First-principles data

| compound | system | method | remark | initial-state In 1s core-level shift (CLS) from the mean In binding energy in the defect-free film [eV] | initial-state contribution to the In 1s binding energy shift, referenced to the same atom with no defect present [eV] |
|---|---|---|---|---|---|
| amorphous In-Ga-Zn oxide (In:Ga:Zn = 2:1:3) | In atom (bonded to 4 O; 3.06 Å from the defect) at interstitial H (charge -1; as H on metal; nearest metals Zn at 1.6 Å, In at 1.9 Å, In at 3.1 Å, In at 3.3 Å and Zn at 3.5 Å) | r²SCAN | not checked against measurements; a learned potential made the glass; usually not the lowest form at this charge; without the cell's charged background, about 0.2 eV higher per unit of positive charge; with the core hole its sign may differ | 0.07 | 0.01 |
| non-crystalline In–Ga–Zn oxide with [In]:[Ga]:[Zn] = 3:1:1 | In atom (bonded to 5 O; 3.87 Å from the defect) at interstitial H (charge -1; as H on metal; nearest metals In at 1.9 Å, In at 2.0 Å, Zn at 2.7 Å, Ga at 2.9 Å and In at 3.4 Å) | r²SCAN | not checked against measurements; a learned potential made the glass; usually not the lowest form at this charge; without the cell's charged background, about 0.2 eV higher per unit of positive charge; with the core hole its sign may differ | 0.11 | 0.07 |
| amorphous ternary oxide containing indium and gallium in a mole ratio of 1 to 1 | In atom (with a share of the trapped electrons; neighbours O at 2.09, 2.13, 2.16 and 2.33 Å; nearest metal In at 3.02 Å; 4.16 Å from the defect) at interstitial H (charge -1; as a hydroxyl; nearest metals Ga at 2.3 Å, In at 2.6 Å, In at 2.7 Å, Ga at 2.7 Å and Ga at 2.7 Å) | r²SCAN | not checked against measurements; a learned potential made the glass; metals trap two of the electrons, and in HSE06 such forms are almost never as stable as charge +1; includes a lasting rearrangement of the glass; without the cell's charged background, about 0.2 eV higher per unit of positive charge; with the core hole its sign may differ | 0.08 | 0.42 |
| amorphous In2O3 | In atom (bonded to 5 O; to 6 O without the defect; 2.55 Å from the defect) at interstitial H (charge +1; as a hydroxyl; nearest metals In at 2.6 Å, In at 2.6 Å, In at 2.6 Å, In at 2.7 Å and In at 2.8 Å) | r²SCAN | not checked against measurements; a learned potential made the glass; without the cell's charged background, about 0.2 eV higher per unit of positive charge; with the core hole its sign may differ | 0.49 | 0.36 |
| amorphous ternary oxide containing indium and zinc in a mole ratio of 2 to 1 | In atom (bonded to 6 O; 3.60 Å from the defect) at an O vacancy holding one H (charge +1; as H on metal; the missing O was bonded to 4 In; nearest metals In at 1.9 Å, In at 2.1 Å, In at 2.4 Å, In at 2.6 Å and In at 3.3 Å) | r²SCAN | not checked against measurements; a learned potential made the glass; without the cell's charged background, about 0.2 eV higher per unit of positive charge; with the core hole its sign may differ | 0.06 | 0.12 |